Simulation summary

[r²SCAN on HSE06 geometries] cubic Y2O3 [Ia-3], Ca on Y's site next to a vacancy of O, charge 0, spin 1/2, on the Y site with 6 O at a mean 2.28 Å, about C1 symmetry, nucleus: O with 4 Y at 2.26 to 2.33 Å, 2.3 Å from the atom with the most spin (remark: in a test radical the isotropic part was over 25% off the all-electron value): ¹⁷O hyperfine coupling (A_xx + A_yy + A_zz)/3 = -9.75 MHz, anisotropic part b of the ¹⁷O hyperfine interaction (A∥ = a_iso + 2b) = -2.08 MHz
[DD-PBE0 on HSE06 geometries] HZO (HfZrO4) [Pc, no. 7], tungsten–hydrogen complex (W_Hf–H_i), polar orthorhombic phase, Hf and Zr in alternate (001) planes, charge +1, spin 1, about C1 symmetry, nucleus: O with 1 W at 2.07 Å, 2 Zr at 2.14 to 2.26 Å and 1 Hf at 2.24 Å, 2.07 Å from the atom with the most spin: ¹⁷O hyperfine coupling (A_xx + A_yy + A_zz)/3 = 0.21 MHz, anisotropic part b of the ¹⁷O hyperfine interaction (A∥ = a_iso + 2b) = 2.79 MHz, ¹⁷O C_Q = -2.49 MHz, spin-up minus spin-down electron count in the atom's Voronoi cell = 0.066 electrons